First-principles data

SCAN run on orthorhombic ordered HgPbTe1.5Se0.5 [Fmm2] (remark: doubtful: it includes the strain energy of another functional's geometry) finished: formation energy = -0.15 eV per atom
DFT (r2SCAN) run on NaCdGaTe3 [Cm] finished: atomic volume = 35.0 Å³ per atom
DFT (r2SCAN) run on rhombohedral KNbO2 [R3m] (remark: without LO-TO splitting) finished: ω_max(Γ) = 634 cm-1
revTPSS run on half-Heusler ZrRuTe, +2.4% uniaxial strain along [111], other dimensions held finished: calculated band gap E_g = 0.96 eV
DFT-PBEsol run on tetragonal ordered SrS0.2Se0.8 [I4/mmm], at 1 GPa (remark: without LO-TO splitting) finished: ω_max(Γ) = 235 cm-1
WC run on orthorhombic Si7C [Pmm2], -0.8% uniaxial strain along [100] finished: atomic volume = 17.1 Å³ per atom
DD-r2SCANH run on orthorhombic BaZnO2 (barium zincate) [Cmcm] finished: calculated band gap E_g = 4.92 eV
PET-OMAD-S (machine-learned potential) run on Ca2Zn4Al3Ga [C222] finished: formation energy = -0.31 eV per atom